Task: estimate the r²SCAN result for Sr10P6O24S [#147].
Answer: density 4.07 g/cc, energy above the convex hull of competing phases -4 meV/atom and crystal binding energy relative to isolated atoms 5.80 eV/atom